BiSrAsO6 (P312, trigonal) (-2.4% biaxial strain in the (0001) plane) was studied in PET-OMAD-S (machine-learned potential), where its strain-induced change in total energy equals 13.86 meV atom⁻¹ and its average in-plane normal stress (+ tensile, − compressive) equals -6.596 GPa.

ordered Cd0.4Zn0.6S0.4Se0.6 (Imm2, orthorhombic) (+1.5% biaxial strain in the (001) plane) was studied in r2SCAN meta-GGA, where its strain-induced change in total energy equals 2.126 meV atom⁻¹ and its average in-plane normal stress (+ tensile, − compressive) equals 0.948 GPa.

Within PBEsol+D3(BJ), chalcopyrite ZnGeP2 (I-42d, tetragonal) (+3.38% shear strain between [100] and [001]) is found to have a strain-induced change in total energy of 5.124 meV atom⁻¹ and a shear stress component of 2.156 GPa.

Within SevenNet-l3i5 (machine-learned potential), Ga4AlP2As3 (R3m) (+3% biaxial strain in the (0001) plane, other dimensions held) is found to have a strain-induced change in total energy of 19.37 meV atom⁻¹ and an average in-plane normal stress (+ tensile, − compressive) of 4.326 GPa.

BiTlMgCl6 (P312, trigonal) (+2.4% biaxial strain in the (11-20) plane, other dimensions held) was studied in r²SCAN+rVV10+SOC, where its strain-induced change in total energy equals 4.565 meV atom⁻¹ and its average in-plane normal stress (+ tensile, − compressive) equals 0.964 GPa.

wurtzite ZnSe (+3.6% shear strain between [11-20] and [1-100]) was studied in Stillinger-Weber (force field), where its strain-induced change in total energy equals 2.550 meV atom⁻¹ and its shear stress component equals 1.011 GPa.

α′-Ga2S3 (Cc, monoclinic) (+1.2% biaxial strain in the (001) plane) was studied in r2SCAN meta-GGA, where its strain-induced change in total energy equals 1.383 meV atom⁻¹ and its average in-plane normal stress (+ tensile, − compressive) equals 0.810 GPa.

Within DFT (PBEsol), wurtzite-kesterite ZnAg2SiS4 (+3% biaxial strain in the (010) plane, other dimensions held) is found to have a strain-induced change in total energy of 17.50 meV atom⁻¹ and an average in-plane normal stress (+ tensile, − compressive) of 4.300 GPa.

SnPb2CaTe4 (P4/mmm, tetragonal) (-1.2% biaxial strain in the (001) plane) was studied in MACE-MPA-0 (machine-learned potential), where its strain-induced change in total energy equals 3.146 meV atom⁻¹ and its average in-plane normal stress (+ tensile, − compressive) equals -1.263 GPa.

Within PET-OMat-S (machine-learned potential), Zr2Co2Ag (Immm) (-1.5% biaxial strain in the (001) plane) is found to have a strain-induced change in total energy of 4.668 meV atom⁻¹ and an average in-plane normal stress (+ tensile, − compressive) of -3.053 GPa.

Within rev-vdW-DF2, GaS (R-3m) (-3% uniaxial strain along [11-20], other dimensions held) is found to have a strain-induced change in total energy of 7.051 meV atom⁻¹ and a σ_uniaxial (tensile > 0) of -3.491 GPa.

Within GFN1-xTB (tight binding), SnGeSi (P3m1) (+2% biaxial strain in the (0001) plane, other dimensions held) is found to have a strain-induced change in total energy of 8.820 meV atom⁻¹ and an average in-plane normal stress (+ tensile, − compressive) of 2.583 GPa.

ThTeF2 (Pmmn, orthorhombic) (-1.6% uniaxial strain along [001]) was studied in Hartree-Fock, where its strain-induced change in total energy equals 1.707 meV atom⁻¹ and its σ_uniaxial (tensile > 0) equals -1.651 GPa.

Ga2InP2As (I-4m2, tetragonal) (+3.6% biaxial strain in the (001) plane) was studied in PET-OMat-S (machine-learned potential), where its strain-induced change in total energy equals 17.60 meV atom⁻¹ and its average in-plane normal stress (+ tensile, − compressive) equals 3.234 GPa.

Within SevenNet-0 (machine-learned potential), Zn2Cu4Y (I4/mmm, tetragonal) (+1.5% biaxial strain in the (001) plane) is found to have a strain-induced change in total energy of 3.461 meV atom⁻¹ and an average in-plane normal stress (+ tensile, − compressive) of 2.392 GPa.

Within MACE-MPA-0 (machine-learned potential), MoNbN (P4/nmm, tetragonal) (+2% biaxial strain in the (001) plane, other dimensions held) is found to have a strain-induced change in total energy of 17.58 meV atom⁻¹ and an average in-plane normal stress (+ tensile, − compressive) of 10.47 GPa.